Calculated properties

formula  symmetry  functional  result  experimental value
SnGeTe2  R3m  r2SCAN+rVV10 shifted to the HSE06 gap  ordinary refractive index at 589 nm 5.90; refractive index along the c axis at 589 nm 5.02  -
Li3CuB3O7  P-1  r2SCAN shifted to the HSE06 gap  refractive index at 589 nm in a direction 27° from the a axis 1.52; refractive index at 589 nm in a direction 22° from the b axis 1.68; refractive index n for 589 nm light polarised at 19° to the c axis 1.69  -
AgAs2Br  P3m1  r2SCAN+rVV10 shifted to the HSE06 gap  ordinary refractive index at 589 nm 3.80; refractive index along the c axis at 589 nm 3.31  -
Lu2Si2O7  P43212  r2SCAN shifted to the HSE06 gap  ordinary refractive index at 589 nm 1.80; refractive index along the c axis at 589 nm 1.79  Lu2Si2O7 (C2/m): refractive index = 1.74 (Ce-doped)
Sn3Se2S2  C2/m  r2SCAN+rVV10 shifted to the HSE06 gap  refractive index n for 589 nm light polarised at 40° to the c axis 3.21; refractive index nb at 589 nm 3.63; refractive index at 589 nm in a direction 25° from the a axis 3.67  -
RbHg2AlSe4  I222  r2SCAN+rVV10 shifted to the HSE06 gap  refractive index along the a axis at 589 nm 2.86; refractive index nb at 589 nm 2.62; refractive index along the c axis at 589 nm 2.31  -
K2Co(CO3)2·4H2O  P2_1/c  r2SCAN+U+rVV10 shifted to the HSE06 gap  refractive index at 589 nm nearly normal to the bc plane 1.54; refractive index nb at 589 nm 1.57; refractive index n for 589 nm light polarised at 5° to the c axis 1.60  -
SrBi2O4  R-3m  r2SCAN+rVV10 shifted to the HSE06 gap  ordinary refractive index at 589 nm 2.29; refractive index along the c axis at 589 nm 2.12  -
Ba2PN3  Cmcm  r2SCAN shifted to the HSE06 gap  refractive index along the a axis at 589 nm 2.40; refractive index nb at 589 nm 2.38; refractive index along the c axis at 589 nm 2.39  -
PbO2  C2/m  r2SCAN shifted to the HSE06 gap  refractive index (589 nm, nearly ⊥ ab plane) 2.34; refractive index at 589 nm in a direction 7° from the a axis 2.58; refractive index nb at 589 nm 2.70  PbO2 (plattnerite, P42/mnm): refractive index = 2.3 (in the basal plane)
Rb2U3RuO12  R-3m  r2SCAN shifted to the HSE06 gap  ordinary refractive index at 589 nm 2.26; refractive index along the c axis at 589 nm 2.43  -
Ba2BiScO5  Cmc21  r2SCAN shifted to the HSE06 gap  refractive index along the a axis at 589 nm 2.27; refractive index nb at 589 nm 2.18; refractive index along the c axis at 589 nm 2.19  -